{"formula": "AlCpI adsorbed on Al/Cu-terminated θ-CuAl2(101)", "xc": "RPBE//rev-vdW-DF2", "remark": "the same calculation in rev-vdW-DF2 missed its lab check; some starts fell apart, so it may be short-lived", "formation energy referenced to solid Al and gas-phase CH4, HI and H2 [eV]": 5.39}
{"formula": "iron cluster (n = 2) on a bare ZrN(100) substrate", "case": "most stable flat-lying geometry", "xc": "r2SCAN+rVV10", "minimum Fe–Fe distance within the cluster [Å]": 2.27, "shortest adsorbate–N(surface) distance [Å]": 1.88, "overall charge state of the cluster from Bader charge analysis [e]": -0.21, "net spin magnetization of the cluster by Hirshfeld partitioning [μ_B]": 6.0, "E_adh (vs. isolated cluster at its as-adsorbed geometry, positive if bound) [eV]": 4.58}
{"formula": "monoclinic HfO2", "sg": "P21/c", "case": "S on O's site next to Sn on Hf's site, charge +1, spin 1/2, on the O site with 3 Hf at a mean 2.08 Å, about C1 symmetry, nucleus: Hf with 6 O at 2.06 to 2.18 Å and 1 S at 2.48 Å, 2.48 Å from the atom with the most spin", "xc": "r2SCAN on HSE06 geometries", "remark": "this charge is never the stable one", "net unpaired spin inside the atomic Voronoi polyhedron [electrons]": -0.003}
{"formula": "Ge(100)-(2×1), with one H on each dimer atom", "case": "etch step (*Ge)2(*GeH)GeCl + HCl(g) → (*Ge)2GeCl2 + *GeH2 (HCl breaking the Ge-Ge dimer bond), 1.28 nm² cell", "xc": "r2SCAN+rVV10", "change in surface-normal dipole per cell at the TS vs. the pre-reaction surface (outward positive) [e Å]": -0.36, "q_Hirshfeld(reacting Cl, TS) [e]": -0.27, "q_Hirshfeld(reacting H, TS) [e]": -0.04, "change in outward dipole moment per cell from the initial surface to the adsorbed products [e Å]": -0.09}
{"formula": "amorphous InGaZnO4 with a surface OH density of 6.9 nm⁻²", "case": "band of the umbrella of SiH3 bonded to O (mixed with the antisymmetric deformation of SiH3 bonded to O; one mode per cell) at the reacting site after the step O-H* + SiH3(NiPr2) → O-SiH3* + HNiPr2, in-plane cell area of 1.2 nm²", "xc": "r2SCAN+rVV10", "remark": "such values missed their lab check in r2SCAN+rVV10; one small patch, and a learned potential made the glass; the product may have lower forms", "ω_harm [cm^-1]": 978}
{"formula": "amorphous In-Ga-Zn oxide (In:Ga:Zn = 2:3:1)", "case": "O atom (bonded to 3 In and 1 Zn at 1.97 to 2.36 Å), defect-free, quenched sample 6", "xc": "r²SCAN", "remark": "such values missed their lab check; a learned potential made the glass", "oxygen-17 quadrupolar coupling C_Q [MHz]": -1.62, "quadrupolar asymmetry parameter ηQ": 0.86}
{"formula": "C on O's site with added H near the interface of amorphous SiO2 on amorphous InGaZnO4", "case": "1.2 Å into the amorphous SiO2 from interface 1", "xc": "r²SCAN", "remark": "one site in one model; a metastable level in HSE06; its depth differs with its charge; the same calculation in HSE06 missed its lab check", "(+1/0) charge transition level above the a-InGaZnO4 VBM [eV]": 0.94}
{"formula": "reaction Ru(cymene)(tmm)* → Ru(cyclo[C(CH(CH3)2)CHCHC(CH2)CHCH])(tmm)* + H* on Ru(0001)", "case": "cymene: p-cymene, tmm: trimethylenemethane", "xc": "harmonic transition-state theory on r2SCAN+rVV10//rev-vdW-DF2", "remark": "the same calculation in rev-vdW-DF2 missed its lab check on barriers; an adsorbate's ring lies on the surface, and has nearly left its metal", "log10 kb (s⁻¹ per site, unit coverages) at 300 °C": -22.0}
{"formula": "SnO2(110) slab", "sg": "P4_2/mnm, #136", "case": "rutile phase, relaxed 1×1 slab, thickness 16.8 Å, interlayer spacing at the cut 0.75 Å, O termination on both faces, outermost surface O", "xc": "r²SCAN", "z − z_bulk (z along the outward surface normal) [Å]": 0.04, "displacement parallel to the surface from the ideal bulk site [Å]": 0.00, "net Bader charge [e]": -1.20, "closest O-Sn contact [Å]": 1.981}
{"formula": "transition state 3 for the F⁻-mediated scission of the Si–Ge bond in Si(OH)F2–GeH3 (model cluster for SiGe) in water", "case": "3 further explicit waters, etchant at 1 mol/L, associative path; at this point: H transfer", "xc": "ωB97M-V/SMD//B3LYP-D4", "IAO-derived charge of the silicon center [e]": 2.10, "partial charge on the leaving germanium from intrinsic atomic orbital analysis [e]": -0.40}
{"formula": "dimerized (100) surface of Si0.5Ge0.5 with (2×1) periodicity and one chlorine atom adsorbed on each dimer atom", "case": "C atom (in CH3AlCl; bonded to 3 H and Al) of reacted AlMe2Cl (split into CH3AlCl2 (with Cl from the slab, on Cl) and CH3 (on Si)), surface coverage 0.82 nm⁻²", "xc": "PBEsol ΔSCF on r2SCAN+rVV10 geometries", "remark": "not checked against measurements; one random arrangement of the alloy; other products may be lower", "ΔBE(C 1s) vs. C bonded to 3 H and Al in AlMe2Cl(g) [eV]": -1.29}
{"formula": "gas-phase silyl group transfer between Ga(CH3)3 and Si2Cl6 producing Ga(SiCl3)(CH3)2 and SiCl3CH3", "xc": "ωB97X-D3(BJ)", "r(Ga–Si) for the bond formed in the first product [Å]": 2.40, "Ga-Si Mayer BO (bond formed, product 1)": 0.82, "Hirshfeld charge of Ga in the first product [e]": 0.44, "interatomic distance R(Si-C) of the newly created bond in the second product [Å]": 1.84, "Mayer bond order between the newly bonded Si and C atoms in the second product": 1.18, "partial atomic charge of silicon in the second product (Hirshfeld method) [e]": 0.36}
{"formula": "elementary step N2O* → NO* + N* on C6H6-covered Mo(110) with 1.7 preadsorbed C6H6 per nm²", "case": "in-plane cell area 1.75 nm²", "xc": "r2SCAN+rVV10//rev-vdW-DF2", "remark": "the same calculation in rev-vdW-DF2 missed its lab check on clean surfaces' barriers; the barrier may be too high, as the path starts above the reactants' lowest state; the layer rearranges into a higher form than its reference, and a lower one may exist; a lower path, on which other bonds change too, may exist; the clean surface's cell may differ in width; the clean surface's value is doubtful", "ΔEa,app (covered − clean), with gas-phase reference states [eV]": 0.18}
{"formula": "Si2Cl6 on a tetragonal MoSi2(110) surface terminated by both Mo and Si atoms", "xc": "r2SCAN+rVV10//rev-vdW-DF2", "remark": "the same calculation in rev-vdW-DF2 missed its lab check on binding energies", "free energy of adsorption with harmonic vibrational contributions at 200 °C and 10 Pa [eV]": -0.60, "free energy of adsorption with harmonic vibrational contributions at 300 °C and 10 Pa [eV]": -0.33, "free energy of adsorption with harmonic vibrational contributions at 400 °C and 10 Pa [eV]": -0.06}
{"formula": "amorphous In-Ga-Zn oxide (In:Ga:Zn = 4:1:1)", "case": "Ga atom (with a share of the trapped electrons; neighbours O at 1.82, 1.84 and 1.95 Å; nearest metal In at 2.60 Å; 1.47 Å from the defect) at an O vacancy with one H 3.2 Å away (charge -1; as H on metal; the missing O was bonded to 2 In, 1 Ga and 1 Zn; the metals nearest to the vacant site are Ga at 1.5 Å, In at 1.9 Å, In at 2.1 Å, Ga at 3.7 Å and In at 3.8 Å)", "xc": "r²SCAN", "remark": "a learned potential made the glass; it may ionize in a larger cell; metals trap two of the electrons, and in HSE06 such forms are almost never as stable as charge +1; includes a lasting rearrangement of the glass", "gain ΔNs in sphere-integrated s-state occupation, referenced to the same atom in the defect-free system": 0.10}
{"formula": "β-Si3N4", "sg": "P6_3/m, #176", "case": "Mg(Si)-C(Si) pair, lowest-energy structure taken separately for each charge", "xc": "DD-r2SCAN", "remark": "not checked against measurements", "lowest eigenvalue of the elastic dipole tensor in charge state -2, with the Fermi level at the VBM (positive for lattice expansion) [eV]": 0.6, "intermediate principal double-force moment of the defect (elastic dipole, positive = expansive), charge -2, Fermi level at the top of the valence band [eV]": 4.4, "largest eigenvalue of the defect force-dipole tensor at charge -2, with the Fermi level at the valence band edge (positive when the defect expands the lattice) [eV]": 20.3}
{"formula": "substitutional germanium on an molybdenum site in a-Mo2C", "case": "averaged over the different sites", "xc": "RPBE on r2SCAN geometries", "remark": "not checked against measurements; a learned potential made the glass; sites were chosen for an easy hop of the host's atom", "binding energy to a neighboring Mo vacancy (positive = attractive) [eV]": 0.08}
{"formula": "Br-Si(100)(2×1) with one Si-Br bond on each dimer atom", "case": "one impact of a neutral 25 eV He atom, θ = 0°, impact point 0.1 Å from the uppermost Si atom, impact parameter 0.77 Å to an Br at +2.1 Å and 0.10 Å to an Si at 0 Å relative to the top, Ts = 0 K, depth positive below the highest host atom, negative above", "xc": "r2SCAN molecular dynamics", "remark": "the slab is thin for this impact; one trajectory, not a mean", "depth of the impinging particle after 11.2 fs of simulation time [Å]": -2.28, "depth of the impinging particle after 13.3 fs of simulation time [Å]": -2.05, "depth of the impinging particle after 35.7 fs of simulation time [Å]": 1.44, "depth of the impinging particle after 57.4 fs of simulation time [Å]": 5.42, "depth of the impinging particle after 82.3 fs of simulation time [Å]": 9.89, "depth of the impinging particle after 103.3 fs of simulation time [Å]": 14.65}
{"formula": "gaseous SnCl3(NMe2)", "case": "name: trichloro(dimethylamido)tin", "xc": "binary-encounter-Bethe (BEB) theory on G0W0 levels//ωB97X-D3(BJ)", "remark": "not checked against measurements", "electron collisional ionisation rate coefficient in a Maxwellian plasma with kT_e = 2 eV [m³/s]": 4.1e-16, "electron collisional ionisation rate coefficient in a Maxwellian plasma with kT_e = 3 eV [m³/s]": 3.8e-15, "electron collisional ionisation rate coefficient in a Maxwellian plasma with kT_e = 5 eV [m³/s]": 2.7e-14, "electron collisional ionisation rate coefficient in a Maxwellian plasma with kT_e = 10 eV [m³/s]": 1.5e-13}
{"formula": "α-cristobalite SiO2(101) with 4.9 Q3 silanols per nm²", "case": "etch step (*O)3Si(OH) + HF(g) + NH3(g) → (*O)2SiF(OH) + *OH + NH3(g) (HF breaking the Si-O back bond, with NH3 as the proton's relay), surface area of 1.63 nm² per cell", "xc": "r2SCAN+rVV10", "remark": "not checked against measurements; a proton is already shared or passed in the adsorbed state; other bonds change too", "ΔEco-ads of the two molecules prior to reaction (negative means binding) [eV]": -1.86}
{"formula": "excess Mg atom in non-crystalline ZrO2", "case": "net charge +2, mean of the cells", "xc": "DD-PBE0 on r2SCAN geometries", "remark": "not checked against measurements; a learned potential made the glass", "migration energy barrier to a distance of 10 Å, referenced to the lowest site [eV]": 3.09}
{"formula": "reaction Zr(CH3CH(CH2)CH3)CpCl2* → ZrCpCl2* + CH3CH(CH2)CH3* on Al-terminated D023-ZrAl3(110)", "xc": "r2SCAN+rVV10//rev-vdW-DF2", "remark": "the same calculation in rev-vdW-DF2 missed its lab check; the barrier may be too low, as DFT didn't follow the whole path", "barrier height from the adsorbed reactant to the transition state [eV]": 0.12}
{"formula": "non-crystalline In-Ga oxide of metal composition In:Ga = 2:1", "case": "O atom (bonded to 4 In; 3.86 Å from the defect) at an O vacancy (charge 0; the missing O was bonded to 2 In and 1 Ga; nearest metals In at 1.9 Å, In at 2.1 Å, Ga at 2.2 Å, In at 3.6 Å and In at 3.6 Å)", "xc": "HSE06 on r2SCAN geometries", "remark": "such values missed their lab check; a learned potential made the glass; it may ionize in a larger cell; the sign means little, as η is near 1", "oxygen-17 quadrupolar coupling C_Q [MHz]": -1.74}
{"formula": "ordered Sc0.125Al0.875N", "sg": "Cm, #8", "case": "Pt(i), ordered alloy", "xc": "G0W0@r2SCAN + r2SCAN relaxation energies", "remark": "a lower state may be missing; not converged with the cell's size; spin-orbit coupling matters here, and is left out; less sure for a partly filled d or f shell; the host's gap may be too narrow; not checked against measurements", "trap level Et − Ev (1+/0) [eV]": 1.44, "trap level Et − Ev (0/2-) [eV]": 5.35}